First-principles data

According to transition-state theory on r²SCAN+rVV10, the etch step (*N)2(*NH)Si(CH3) + HF(g) → (*N)2SiF(CH3)···*NH2 (HF adding across the Si-N back bond (to *NH)) on β-Si3N4(0001) slab capped with 6.0 NH2/nm² and 6.0 NH/nm² (1.50 nm² cell) (remark: this method missed its lab check on barriers; a higher saddle may lie on the way) has a log10 of the rate of passage through the TS in s⁻¹ per free site from the gas-phase reactant at 1 Torr and 250 °C of -4.3, a log10 of the rate of passage through the TS in s⁻¹ per free site from the gas-phase reactant at 1 Torr and 600 °C of -1.6, a log10 of the elementary-step rate constant in s⁻¹ from the adsorbed state at T = 25 °C of -12.2, a log10 of the elementary-step rate constant in s⁻¹ from the adsorbed state at T = 250 °C of -1.6 and a log10 of the elementary-step rate constant in s⁻¹ from the adsorbed state at T = 600 °C of 4.0.
According to rev-vdW-DF2, the band of the antisymmetric C-H stretch of CH2 bonded to C and Si (mixed with the antisymmetric C-H stretch of CH2 bonded to two C; one mode per cell) at the reacting site after the step O-H* + Si(nPr)Cl3 → O-Si(nPr)Cl2* + HCl on α-cristobalite SiO2(101) with 4.9 single silanols per nm² (1.6 nm² cell) (remark: the product may have lower forms) has an average interatomic distance in the bonds that stretch of 1.107 angstrom.
According to RPBE//rev-vdW-DF2, MoO2Cl2 on Mo(111) (remark: the same calculation in rev-vdW-DF2 missed its lab check; some starts fell apart, so it may be short-lived) has an adsorbate binding energy (negative = attractive) of -4.25 eV and a formation energy ΔEf with respect to solid molybdenum and gaseous HCl, H2O and H2 of -5.00 eV.
At the HSE06 on r²SCAN geometries level, an In atom (bonded to 6 O; 2.16 Å from the defect) at an O vacancy holding one H (charge +1; as H on metal; the missing O was bonded to 4 In; nearest metals In at 2.2 Å, In at 2.3 Å, In at 2.5 Å, In at 2.7 Å and Zn at 2.9 Å) in amorphous In-Zn oxide (In:Zn = 5:1) (remark: such values missed their lab check, which had only other elements; a learned potential made the glass) shows a C_Q (e²qQ/h) of ¹¹⁵In of -331 MHz.
At the DFT-HSE06 level, a chromium-for-hafnium substitution in m-HfO2 (net spin 2 μB at charge +2 and 1 μB at charge +1) (remark: the same atoms are lower as another defect; the host itself traps this carrier about as well) shows a transition level ε(2+/+) measured from the VBM of 0.34 eV and a transition level ε(2+/+) measured down from the CBM of 5.38 eV.
At the r²SCAN + Boltzmann transport level, hcp Ru(10-11) capped with a thin melt-quenched TiN layer (layer of 44 atoms per nm², mean of 2 samples, cut with its top layer 0.34 Å above the next, 105 Å² surface cell) (remark: this method missed its lab check; a learned potential made the layer; so thin a layer can crystallize, which makes the result depend on the cell) shows a 1 − p, with p the Fuchs specularity parameter (0 for specular reflection) of 0.855, a surface-scattering contribution to the resistivity–thickness product per surface, thick-film limit, averaged over current directions of 7.71 μΩ cm nm, a one surface's contribution to (ρ − ρ0)d in a thick film with current along [1-210] of 7.60 μΩ cm nm and a one surface's contribution to (ρ − ρ0)d in a thick film with current along [10-1-2] of 7.82 μΩ cm nm.
According to DD-r²SCAN + one-dimensional multiphonon theory with HSE06 coupling, Al on In's site in bixbyite In2O3 (Ia-3) (on the In site with 6 O neighbours at a mean 2.19 Å, net spin 1 μB at charge +1 and 0 μB at charge 0, in a metastable form at charge 0) (remark: the host also self-traps holes; from an extrapolated curve; such values missed their lab check badly, and real capture can be far faster) has a σp(T = 300 K) for direct multiphonon capture of a hole at a defect of charge 0 of 7.4e-15 cm².
At the HSE06 on r²SCAN geometries level, an O atom (bonded to 4 Ga at 1.93 to 2.30 Å) in amorphous Ga2O3 (a-Ga2O3) (defect-free, quenched sample 1) (remark: such values missed their lab check; a learned potential made the glass) shows a ¹⁷O quadrupole coupling C_Q (eQV_zz/h) of -4.14 MHz.
According to r²SCAN+rVV10, initially bare amorphous InGaZnO4, after replacing 6.0 O per nm² by 2 Cl each (1.16 nm² cell) (remark: a rebuilt layer, which a real surface needn't reach; one patch of a glass that a learned potential made) has a broken back-bond count per simulation cell of 2.
According to rev-vdW-DF2, CpH adsorbed on Si-terminated tetragonal MoSi2(112) (remark: this method missed its lab check on binding energies) has a harmonic Gibbs free energy of adsorption at 10 Pa and 200 °C of -0.41 eV, a harmonic Gibbs free energy of adsorption at 10 Pa and 300 °C of -0.12 eV and a harmonic Gibbs free energy of adsorption at 10 Pa and 400 °C of 0.16 eV.
According to DFT (LDA), wurtzite-structure AlN containing 16.7 at.% calcium and 16.7 at.% titanium relative to total cations ((0001) film at -2% biaxial strain, one quasi-random Al32Ca8Ti8N48 cell) (remark: not checked against measurements) has a cell length a of 3.164 angstrom and a lattice constant c of 5.142 angstrom.
At the PBE0-D3(BJ)//ωB97X-D3(BJ) level, the gas-phase ion-pair formation e⁻ + ZrCl3(NHtBu) → ZrCl2(NHtBu)⁺ (rearranged) + Cl⁻ + e⁻ (remark: not checked against measurements) shows a minimum energy thermochemically required for the reaction at 0 K of 8.00 eV.
At the r²SCAN-D4//ωB97X-D3(BJ) level, gaseous ZnCl(NEtMe) (name: chloro(ethylmethylamido)zinc) (remark: not checked against measurements) shows an ionisation energy (vertical) of 7.76 eV, an adiabatic ionization energy of 7.58 eV, an adiabatic electron affinity (EA_a) of 0.61 eV and a VDE (anion) of 1.98 eV.
At the RPBE level, BAs (F-43m) (in shear on (111) along [11-2], other stresses relaxed) shows a true shear stress at a shear strain of 42% of 18.3 GPa, a true shear stress at a shear strain of 45.5% of 18.1 GPa and a true shear stress at a shear strain of 49% of 18.1 GPa.
According to harmonic transition-state theory on rev-vdW-DF2, the NbCl5 + SiH3 → NbCl4 + SiH3Cl reaction with all species adsorbed on Si-terminated NbSi2(10-12) (remark: this method missed its lab check on barriers; only an estimate, as no saddle converged; further bonds break past the saddle) has a common logarithm of the rate constant of the forward reaction in s⁻¹ per site, at 200 °C and unit coverages of -2.7, a common logarithm of the rate constant of the forward reaction in s⁻¹ per site, at 300 °C and unit coverages of 0.2, a common logarithm of the rate constant of the forward reaction in s⁻¹ per site, at 400 °C and unit coverages of 2.2 and a log₁₀(k_−1/s⁻¹), reverse step, per site with θ = 1 for each reacting adsorbate, T = 300 °C of -1.1.
At the DFT-PBEsol level, wurtzite-structure ZnO containing 4.17 at.% sodium and 4.17 at.% gallium relative to total cations (stress-free, one quasi-random Zn44Na2Ga2O48 cell) (remark: the same calculation in r2SCAN+rVV10 missed its lab check) shows an ε∞,⊥ of 5.09 and a high-frequency dielectric constant parallel to the c axis of 5.13.